Simulation summary

According to DFT-PBE, Sr₂Mg₂Pd₆Pt₃Al₆ (space group R3̄m) has an energy of formation of -0.83 eV/atom.